First-principles data

Compound, Functional, Result
"Pt3Ge/Ir(111) at −2% strain, 150 °C", VASP (RPBE), "d-band center -2.52 eV; energy change of the most favourable swap with the second atomic layer 0.68 eV; E_ads,CO -1.00 eV; frequency of the M–CO stretching mode for atop-bound CO 479 cm⁻¹"
Pt3Ag/Rh/Ir(111) under +2% strain at 150 °C, RPBE, d-band center -2.22 eV; energy change of the most favourable swap with the second atomic layer 0.57 eV
−2%-strained Pt(111) with a subsurface Rh monolayer at 150 °C, our DFT code (PBE), d-band center -2.52 eV; energy change of the most favourable swap with the second atomic layer 0.32 eV; frequency of the M–CO stretching mode for atop-bound CO 494 cm⁻¹; desorption T 421 K; coverage of CO 0.46 ML
"Pd3Ag/Ru(0001) at −1.5% strain, 200 °C", VASP (RPBE), d-band center -2.13 eV; energy change of the most favourable swap with the second atomic layer 1.50 eV; vibrational frequency of the C–O stretch of CO on the atop site 2054 cm⁻¹; coverage of CO 0.078 ML
−1% strained Au/Pd(111), our DFT code (PBE), d-band center -3.42 eV; energy change of the most favourable swap with the second atomic layer 0.20 eV; oxygen reduction overpotential 0.883 V; electrode potential for dissolution 1.61 V
Pd-covered Ir(111), VASP (RPBE), d-band center -2.02 eV; energy change of the most favourable swap with the second atomic layer 0.57 eV; upward shift of OH from the scaling line 0.05 eV; oxygen reduction overpotential 0.709 V
Pt3Sn/Ir(111) under +1.2% strain at 150 °C, VASP (RPBE), "d-band center -2.45 eV; energy change of the most favourable swap with the second atomic layer 0.71 eV; E_ads,CO -0.867 eV; frequency of the M–CO stretching mode for atop-bound CO 473 cm⁻¹"
(111) surface of iridium strained by +1.5% and held at 400 °C, our DFT code (PBE), d-band center -2.33 eV; energy change of the most favourable swap with the second atomic layer 0.00 eV; vibrational frequency of the C–O stretch of CO on the atop site 2045 cm⁻¹; coverage of CO 0.28 ML